With CCSD(T)//ωB97X-D3(BJ), we obtain for the gas-phase dissociative ionization e⁻ + CH2=CMeCOOMe → CH3C(CH2)CO + OCH3⁺ (rearranged) + 2 e⁻ (parent molecule: methyl methacrylate) a thermochemical threshold at 0 K of 11.37 eV.
Calculations on the gas-phase dissociative electron attachment e⁻ + TaMeCl → TaCl⁻ + CH3 with B2GP-PLYP-D3(BJ)//ωB97X-D3(BJ) (remark: not checked against measurements; includes a large, rough spin-orbit shift; a ground state's spin is unsure) yield a thermochemical threshold at 0 K of 1.85 eV.
With PBE0-D3(BJ)//ωB97X-D3(BJ), we obtain for the gas-phase dissociative ionization e⁻ + Si(O)Me2 → SiMe2 + O⁺ + 2 e⁻ (remark: not checked against measurements) a thermochemical threshold at 0 K of 20.31 eV.
Calculations on the CHFI + I⁻ channel of DEA to gaseous CHFI2 with ωB97M-V//ωB97X-D3(BJ) (remark: not checked against measurements) yield a thermochemical threshold at 0 K of -0.89 eV.
With B2GP-PLYP-D3(BJ)//ωB97X-D3(BJ), we obtain for the gas-phase dissociative ionization e⁻ + GeH(OH)2 → GeH(OH) + OH⁺ + 2 e⁻ (remark: not checked against measurements) a thermochemical threshold at 0 K of 15.69 eV.
With r2SCAN-D4//ωB97X-D3(BJ), we obtain for the gas-phase dissociative ionization e⁻ + Sb(OMe) → Sb⁺ + OCH3 + 2 e⁻ (remark: not checked against measurements; an atom's spin-orbit lowering may be too small) a thermochemical threshold at 0 K of 11.26 eV.
Calculations on the gas-phase ion-pair formation e⁻ + RhCp(CO)(PMe3) → RhCp(PMe3)⁻ + CO⁺ + e⁻ with r2SCAN-D4//ωB97X-D3(BJ) (remark: not checked against measurements) yield a thermochemical threshold at 0 K of 15.88 eV.
Calculations on dissociative ionization of gaseous MoClBr3 into MoBr3 + Cl⁺ + 2 e⁻ by electron impact with PBE0-D3(BJ)//ωB97X-D3(BJ) (remark: not checked against measurements) yield a thermochemical threshold at 0 K of 16.44 eV.
With r2SCAN-D4//ωB97X-D3(BJ), we obtain for dissociative ionization of gaseous SiF2(NH2)2 into SiF(NH2)2 + F⁺ + 2 e⁻ by electron impact (remark: not checked against measurements) a thermochemical threshold at 0 K of 24.41 eV.
Calculations on the gas-phase dissociative ionization e⁻ + RuCp → Ru + Cp⁺ + 2 e⁻ with CCSD(T)//ωB97X-D3(BJ) (remark: not checked against measurements; some of this molecule's thresholds have a large triples correction; an atom's spin-orbit lowering may be too small) yield a thermochemical threshold at 0 K of 11.80 eV.
Calculations on the gas-phase dissociative ionization e⁻ + Mo(MeCp)(CO)2(NO) → Mo(MeCp)(CO)2⁺ + NO + 2 e⁻ with r2SCAN-D4//ωB97X-D3(BJ) (remark: not checked against measurements; a ground state's spin is unsure) yield a thermochemical threshold at 0 K of 10.68 eV.
With CCSD(T)//ωB97X-D3(BJ), we obtain for the gas-phase dissociative electron attachment e⁻ + MoCl(CO)3 → MoCl(CO)2⁻ + CO (remark: not checked against measurements) a thermochemical threshold at 0 K of -0.72 eV.
With B2GP-PLYP-D3(BJ)//ωB97X-D3(BJ), we obtain for dissociative ionization of gaseous WOF into WO + F⁺ + 2 e⁻ by electron impact (remark: not checked against measurements; a ground state's spin is unsure) a thermochemical threshold at 0 K of 23.17 eV.
With CCSD(T)//ωB97X-D3(BJ), we obtain for the gas-phase dissociative ionization e⁻ + LuMe3 → LuMe2 + CH3⁺ + 2 e⁻ (remark: not checked against measurements) a thermochemical threshold at 0 K of 12.60 eV.
Calculations on the gas-phase ion-pair formation e⁻ + AlMe(NHtBu) → Al(NHtBu)⁺ + CH3⁻ + e⁻ with r2SCAN-D4//ωB97X-D3(BJ) (remark: not checked against measurements) yield a thermochemical threshold at 0 K of 9.44 eV.
Calculations on the gas-phase dissociative ionization e⁻ + InCl2(OMe) → InCl2 + OCH3⁺ (rearranged) + 2 e⁻ with ωB97M-V//ωB97X-D3(BJ) (remark: not checked against measurements) yield a thermochemical threshold at 0 K of 10.01 eV.
With CCSD(T)//ωB97X-D3(BJ), we obtain for the gas-phase dissociative ionization e⁻ + GeH(NMe2) → Ge(NMe2)⁺ + H + 2 e⁻ (remark: not checked against measurements) a thermochemical threshold at 0 K of 9.41 eV.
With r2SCAN-D4//ωB97X-D3(BJ), we obtain for dissociative attachment (e + Pb(OH) → OH⁻ + Pb, gas phase) (remark: not checked against measurements; an atom's spin-orbit lowering may be too small) a thermochemical threshold at 0 K of 1.23 eV.
With PBE0-D3(BJ)//ωB97X-D3(BJ), we obtain for the gas-phase DI channel e⁻ + SiFClBr → 2e⁻ + SiFBr⁺ + Cl (remark: not checked against measurements) a thermochemical threshold at 0 K of 12.65 eV.
With B2GP-PLYP-D3(BJ)//ωB97X-D3(BJ), we obtain for the gas-phase ion-pair dissociation e⁻ + AsHI → AsH⁺ + I⁻ + e⁻ (remark: not checked against measurements) a thermochemical threshold at 0 K of 8.62 eV.
Calculations on the gas-phase ion-pair dissociation e⁻ + MoH(CO)2 → Mo(CO)2⁺ + H⁻ + e⁻ with CCSD(T)//ωB97X-D3(BJ) (remark: not checked against measurements; a large triples correction) yield a thermochemical threshold at 0 K of 8.91 eV.
With B2GP-PLYP-D3(BJ)//ωB97X-D3(BJ), we obtain for the SbFCl + F⁻ channel of DEA to gaseous SbF2Cl (remark: not checked against measurements) a thermochemical threshold at 0 K of 1.41 eV.
With CCSD(T)//ωB97X-D3(BJ), we obtain for the gas-phase dissociative electron attachment e⁻ + PH(CF3) → P(CF3) + H⁻ (remark: not checked against measurements) a thermochemical threshold at 0 K of 2.53 eV.
With ωB97M-V//ωB97X-D3(BJ), we obtain for the gas-phase dissociative ionization e⁻ + Ru(EtCp)2 → Ru(EtCp) + EtCp⁺ + 2 e⁻ (remark: not checked against measurements; a ground state's spin is unsure) a thermochemical threshold at 0 K of 13.83 eV.